DFT results

- Ni at the Σ11 (113)[1-10] STGB in fcc Cu, 1.18 solute atoms per nm²: PBEsol (remark: the same calculation in r2SCAN missed its lab check; the solute's site lies off the boundary plane) E_seg at the most stable site (reference: most stable site in bulk Cu, negative = bound) 0.02 eV